Compound, Symmetry, Case, Theory, Remark, Result
ZnInGaO4, R3m, "Na on Ga's site, ordered model, charge -2, no free-carrier scattering, 1e20 defects/cm³", HSE06 (partly with r²SCAN force constants) + T-matrix and Boltzmann transport, "the same calculation in r2SCAN missed its lab check on dopants that give free carriers; the defect's scattering is probably a little low; the real, disordered material conducts heat much less well", defect contribution to the mean phonon scattering rate at 1.5 THz 2.0 ns⁻¹
InN, -, "interstitial O, q = +1, S = 1/2, n_def = 1 × 10²⁰ cm⁻³, no scattering by free electrons or holes", r²SCAN + T-matrix and Boltzmann transport, "this method missed its lab check on dopants that give free carriers; the defect's scattering is probably a little low; leaves out scattering by the defect's spin or reorientation; rough, as an atom is too loosely held to be harmonic", defect contribution to the mean phonon scattering rate at 0.5 THz 0.019 ns⁻¹; defect contribution to the mean phonon scattering rate at 1 THz 0.49 ns⁻¹; defect contribution to the mean phonon scattering rate at 1.5 THz 5.9 ns⁻¹; defect contribution to the mean phonon scattering rate at 2 THz 64 ns⁻¹; defect contribution to the mean phonon scattering rate at 3 THz 57 ns⁻¹; defect contribution to the mean phonon scattering rate at 4 THz 38 ns⁻¹
β-Si3N4, -, "interstitial Zn, charge q = 0, n_def = 1×10²⁰ cm⁻³", HSE06 (partly with r²SCAN force constants) + T-matrix and Boltzmann transport, "the same calculation in r2SCAN missed its lab check; this method makes the pure crystal's conductivity far too high; rough, as an atom is too loosely held to be harmonic", defect contribution to the mean phonon scattering rate at 2 THz 1.4 ns⁻¹; defect contribution to the mean phonon scattering rate at 3 THz 21 ns⁻¹; defect contribution to the mean phonon scattering rate at 4 THz 27 ns⁻¹; defect contribution to the mean phonon scattering rate at 6 THz 68 ns⁻¹; defect contribution to the mean phonon scattering rate at 8 THz 64 ns⁻¹; defect contribution to the mean phonon scattering rate at 12 THz 130 ns⁻¹
BN, F-43m, "interstitial Cr, charge q = 0, n_def = 1×10²⁰ cm⁻³", PBEsol (partly with r²SCAN force constants) + T-matrix and Boltzmann transport, "the same calculation in r2SCAN missed its lab check; from a small supercell, whose images affect the defect strongly; rough, as a distortion around the defect is nearly unstable", defect contribution to the mean phonon scattering rate at 3 THz 450 ns⁻¹; defect contribution to the mean phonon scattering rate at 4 THz 190 ns⁻¹; defect contribution to the mean phonon scattering rate at 6 THz 77 ns⁻¹; defect contribution to the mean phonon scattering rate at 8 THz 300 ns⁻¹; defect contribution to the mean phonon scattering rate at 12 THz 250 ns⁻¹; defect contribution to the mean phonon scattering rate at 16 THz 230 ns⁻¹
ZnO, -, "Ag on the Zn site, q = -1, n_def = 1 × 10²⁰ cm⁻³, no scattering by free carriers", r²SCAN + T-matrix and Boltzmann transport, "this method missed its lab check on dopants that give free carriers; the defect's scattering is probably a little low; rough, as an atom is too loosely held to be harmonic", defect contribution to the mean phonon scattering rate at 1.5 THz 61 ns⁻¹; defect contribution to the mean phonon scattering rate at 2 THz 28 ns⁻¹; defect contribution to the mean phonon scattering rate at 3 THz 65 ns⁻¹; defect contribution to the mean phonon scattering rate at 4 THz 62 ns⁻¹
ZnSe, -, "B on the Se site, 1 × 10^20 defects per cm^3, each with charge -1 and 2 unpaired electrons, no phonon scattering by free carriers", PBEsol (partly with r²SCAN force constants) + T-matrix and Boltzmann transport, "the same calculation in r2SCAN missed its lab check on dopants that give free carriers; the defect's scattering is probably a little low; leaves out scattering by the defect's spin or reorientation; from a small supercell, whose images affect the defect strongly", defect contribution to the mean phonon scattering rate at 0.5 THz 0.079 ns⁻¹; defect contribution to the mean phonon scattering rate at 1 THz 1.8 ns⁻¹; defect contribution to the mean phonon scattering rate at 1.5 THz 19 ns⁻¹; defect contribution to the mean phonon scattering rate at 2 THz 48 ns⁻¹; defect contribution to the mean phonon scattering rate at 3 THz 46 ns⁻¹
β-Ga2O3, C2/m, "Nb on the Ga site, octahedrally coordinated Ga site, +1 charge state, 1 unpaired electron, free-carrier scattering excluded, defect density 1×10²⁰ /cm³", PBEsol (partly with r²SCAN force constants) + T-matrix and Boltzmann transport, the same calculation in r2SCAN missed its lab check on dopants that give free carriers; the defect's scattering is probably a little low; leaves out scattering by the defect's spin or reorientation; the longest shear waves are probably too slow, defect contribution to the mean phonon scattering rate at 1 THz 0.13 ns⁻¹